First-principles data

Formula, Symmetry, Case, Theory, Remark, Defect formation energy [eV]
tetragonal K3 Nb1 O8, I4̄2m, "Va_{O}⁰ (5-fold site), vs. pure elements, 24 atoms/cell", r2SCAN, -, -0.12
cubic Na1 Si2, P4₁32, "Na_{Si}⁰, 24-atom simulation cell, Na-rich chemical potentials", PET-MAD-S 1.6+D3(BJ) (machine-learned potential), -, 0.80
orthorhombic O5 Ta2, Pbam, "Hᵢ⁰, 28-atom simulation cell, O-rich chemical potentials", r2SCAN, -, 1.27
hexagonal Se4 Ta1 W1, P6̄m2, "Se_{W}⁰, vs. pure elements, 24 atoms/cell", rev-vdW-DF2, -, 4.10
hexagonal Mo1 Se6 Te2 W3, P6̄m2, "W_{Se}⁰ (site 1 of 3), vs. pure elements, 36 atoms/cell", rev-vdW-DF2, -, 5.57
tetragonal Ca1 N2, I4/mmm, "Va_{Ca}⁰, 24-atom simulation cell, N-rich chemical potentials", PBE+D4, doubtful: it includes the strain energy of another functional's geometry, 0.94
hexagonal Nb1 S4 Ti1, P6̄m2, "Va_{Nb}⁰, vs. pure elements, 24 atoms/cell", r²SCAN+D3(BJ), -, 6.19
hexagonal La1 Na1 Ni4 Si2, P6̄m2, "Naᵢ⁰, vs. pure elements, 32 atoms/cell", r2SCAN, -, 0.21
orthorhombic ordered Ge₀.₈Si₀.₂, Imma, "Si_{Ge}⁰ (site 4 of 4), 30-atom simulation cell, Si-rich chemical potentials", PBE, doubtful: it includes the strain energy of another functional's geometry, -0.01
cubic Ni1 Si1 Ta1, F4̄3m, "Va_{Si}⁰, vs. pure elements, 24 atoms/cell", PBEsol, -, 2.16
A15 Nb₃Ge, -, "Va_{Ge}⁰, 32-atom simulation cell, Nb-rich chemical potentials", PBEsol, -, 3.34
monoclinic ordered Sn₀.₇₅Si₀.₂₅O₂, C2/m, "Va_{O}⁰ (next to 1 Si), vs. pure elements, 36 atoms/cell", MACE-MPA-0 (machine-learned potential), -, 4.23
tetragonal ordered Ta₀.₅Nb₀.₅C, P4/mmm, "Va_{Ta}⁰, vs. pure elements, 32 atoms/cell", PBEsol, -, 4.99
monoclinic Cd1 Ge1 H2 O4, Pm, "Va_{H}⁰ (site 2 of 2), vs. pure elements, 32 atoms/cell", MACE-MPA-0+D3(BJ) (machine-learned potential), -, 2.03
Zr₂AlC MAX phase, -, "Va_{Zr}⁰, vs. pure elements, 32 atoms/cell", LDA, doubtful: it includes the strain energy of another functional's geometry, 6.03
monoclinic As5 Ga7 P1 Sb1, Cm, "P_{As}⁰ (site 3 of 5), vs. pure elements, 42 atoms/cell", r2SCAN, -, -0.05